Computed values

wurtzite Al0.67Sc0.33N(0001) thin-film capacitor with its top and bottom Al(111) electrodes shorted together, 8 cation planes thick, ordered alloy with zigzag chains of the rarer cation, fcc Al strained to fit the film, abrupt single-domain model, with 1 N removed and 1 O added for each outermost cation at its top interface, polarized toward the top interface, planes counted from the interface that the polarization points away from by r2SCAN+rVV10 (remark: not checked against measurements; an electrode reconstructed) -> out-of-plane polar cation–anion displacement in cation layer 7 0.44 Å
a shorted capacitor of tetragonal (P4mm) PbZr0.5Ti0.5O3 (001) between Cu(001) electrodes, 17 cation planes thick, ending in (Zr,Ti)O2, ordered alloy, fcc Cu strained to fit the film, abrupt single-domain model, planes counted from the interface that the polarization points away from by r2SCAN+rVV10 (remark: not checked against measurements) -> out-of-plane polar cation–anion displacement in cation layer 7 0.33 Å, out-of-plane polar cation–anion displacement in cation layer 8 0.44 Å, out-of-plane polar cation–anion displacement in cation layer 9 0.33 Å, out-of-plane polar cation–anion displacement in cation layer 10 0.44 Å, out-of-plane polar cation–anion displacement in cation layer 11 0.33 Å, out-of-plane polar cation–anion displacement in cation layer 12 0.44 Å
wurtzite-type ZnO(0001) capacitor with N-terminated TaN(111) electrodes at zero bias, 8 cation planes thick, rock-salt TaN strained to fit the film, abrupt single-domain model, planes counted from the interface that the polarization points away from by r2SCAN+rVV10 (remark: not checked against measurements; an electrode reconstructed) -> out-of-plane polar cation–anion displacement in cation layer 7 0.63 Å, out-of-plane polar cation–anion displacement in cation layer 8 0.65 Å
a shorted capacitor of wurtzite Zn0.67Mg0.33O (0001) between Ti-ended TiN(111) electrodes, 8 cation planes thick, ordered alloy with zigzag chains of the rarer cation, rock-salt TiN strained to fit the film, single domain, planes counted from the interface that the polarization points away from by r2SCAN+rVV10 (remark: not checked against measurements; the electrode is strained by up to 6.1%; an interface reacted) -> out-of-plane polar cation–anion displacement in cation layer 7 0.70 Å, out-of-plane polar cation–anion displacement in cation layer 8 -1.41 Å